Q: What does DLPNO-CCSD(T)/CBS//B3LYP-D4 plus ωB97M-V/SMD solvation with no outer waters give for the solution-phase equilibrium HO2⁻ + [Zn(H2O)6]²⁺ ⇌ [Zn(HO2)(H2O)5]⁺ + H2O (solvent: water) (ligand, in any protonation state: peroxide) (remark: the same calculation in ωB97M-V/SMD missed its lab check; the method's mean absolute error on like measurements is 9.5 log units)?
A: The log10 K_assoc at T = 25 °C is 10.6.

Q: What does ωB97M-V/C-PCM//B3LYP-D4 with no outer waters give for the ligand substitution [Ni(H2O)6]²⁺ + C4H4O5²⁻ ⇄ [Ni(C4H4O5)(H2O)5]⁰ + H2O in aqueous medium (ligand, in any protonation state: L-malate) (remark: the same calculation in ωB97M-V/SMD missed its lab check)?
A: The log10 K_assoc at T = 25 °C is 19.6.